Task: estimate the HSE06 result for ScAl2BC3 [P63/mmc].
Answer: calculated minimum vertical gap between the valence and conduction bands 2.42 eV

Task: estimate the r2SCAN result for ErNi2Sn [Fm-3m].
Answer: V/N 16 Å3/atom